First-principles data

With GGA-PBEsol, we obtain for La₆C₂N in C2/m a ΘD (elastic) of 146.8 K.
With GGA-PBEsol, we obtain for Sr2GaSiN in P21/m a ΘD (elastic) of 337.1 K.
Calculations on Nb₅Mo₄ in P3̄m1 with GGA-PBEsol yield a ΘD (elastic) of 388.0 K.
Calculations on MnP-type molybdenum monoarsenide with HSE yield a ΘD (elastic) of 442.0 K.
With SevenNet-0 (machine-learned potential), we obtain for PdFePt₅ in Cm a ΘD (elastic) of 214.1 K.
Calculations on K₂Rb₃AuO₂Te in Pmm2 with r²SCAN yield a ΘD (elastic) of 172.1 K.
Calculations on MgHgPbSiP₄ in I4̄ with PET-OMAD-S+D3(BJ) (machine-learned potential) yield a ΘD (elastic) of 262.0 K.
Calculations on Ti2Se3 in P21/m with GGA-PBEsol yield a ΘD (elastic) of 325.1 K.
With GFN1-xTB (tight binding), we obtain for Ti₃VMoC₅ in Cm a ΘD (elastic) of 727.6 K.
With GGA-PBEsol, we obtain for Li₂BaSrBi₂ in P3̄m1 a ΘD (elastic) of 209.7 K.
Calculations on RuPd₅GeSi₂ in Amm2 with GGA-PBEsol yield a ΘD (elastic) of 301.8 K.
With GGA-PBEsol, we obtain for NbW₃Mo in Fmm2 a ΘD (elastic) of 381.0 K.
With r²SCAN, we obtain for Sc₃Hf in Pmmn a ΘD (elastic) of 300.5 K.
With r²SCAN, we obtain for Hf₂ZrSnO₈ in P4̄2m a ΘD (elastic) of 353.3 K.
With GGA-PBEsol, we obtain for Li₂HgSiSe₄ in I4̄2m a ΘD (elastic) of 197.2 K.
With HSE, we obtain for Ti₂Ir₂SiGe in P6̄m2 a ΘD (elastic) of 395.6 K.
Calculations on Ca₂Pt₂In in C2/c with r²SCAN yield a ΘD (elastic) of 227.1 K.
Calculations on MgLaCd in Cmcm with PET-OMat-S (machine-learned potential) yield a ΘD (elastic) of 187.6 K.
Calculations on calcium silicon nitride in I4̄2d with GGA-PBEsol yield a ΘD (elastic) of 698.2 K.
Calculations on La₃Pd₂Ge₄ in C2/m with PET-MAD-S 1.6 (machine-learned potential) yield a ΘD (elastic) of 252.6 K.
Calculations on ScNiLiAl in Imm2 with r²SCAN yield a ΘD (elastic) of 499.5 K.
Calculations on Sc3HfO6 in P21/m with r²SCAN yield a ΘD (elastic) of 584.8 K.
With GGA-PBEsol, we obtain for Sc₂RuGeSi in C2/m a ΘD (elastic) of 447.2 K.
With PET-OMAD-S (machine-learned potential), we obtain for In₃Al₂N₂P₃ in Imm2 a ΘD (elastic) of 368.3 K.